First-principles data

rev-vdW-DF2 gives a sheet of MoTe2 (two layers, turned 180°, Te over a hollow) an EA of 4.04 eV. HSE predicts that a sheet of MoSSe (remark: doubtful) has an EA of 4.23 eV. PBE+D3(BJ) gives a sheet of InTe an EA of 3.83 eV. PBE+D3(BJ) predicts that a sheet of BiSbSTe2 (two layers, parallel, Te over Sb) (remark: doubtful) has an EA of 4.30 eV.